Simulation summary

When a free-standing (111) film of 5 cation layers cut from cubic (Fm-3m) HfO2 (with 2 H2O taken up on each face per 44 Å² cell) is calculated with r2SCAN on r2SCAN+rVV10 geometries (remark: not checked against measurements; the film left that phase as it relaxed, and what it became depends on the search), the surface excess energy per unit area relative to the parent crystal and gaseous H<sub>2</sub>O at 0 K, averaged over both sides is -0.114 J m⁻² and the energy with respect to the bulk monoclinic (P21/c) phase and isolated H<sub>2</sub>O at 0 K is 201.9 meV per cation.